Computed values

Compound, Case, Functional, Remark, E_coads of both molecules before reaction (negative if bound) [eV]
amorphous SiO2 with 4.1 OH per nm², "etch step (*O)3SiF + HF(g) + NH3(g) → (*O)2SiF2 + *OH + NH3(g) (HF breaking the Si-O back bond, with NH3 as the proton's relay), at a site where one Si atom starts bonded to F at 1.59, O at 1.60, O at 1.63, O at 1.63 Å, 1.45 nm² cell", ωB97M-V//r²SCAN+rVV10, "not checked against measurements; a proton is already shared or passed in the adsorbed state; one patch of a glass that a learned potential made; one site of one small amorphous model; the reference surface relaxed to a lower form; the surface is metastable, as it has a lower form", -1.49